Calculated properties

formula & space group & method & rigidity modulus [GPa] & modulus of elasticity [GPa] \\
\hline
Y3In2 & P4/mbm & r2SCAN & 38 & 95 \\
CF-type CaAl$_{2}$O$_{4}$ & - & r2SCAN & 137 & 337 \\
CuZn9O10 & P1 & r²SCAN+U+rVV10 & 26 & 74 \\
orthorhombic Co1 Ge3 Pd5 & Amm2 & r2SCAN & 44 & 121 \\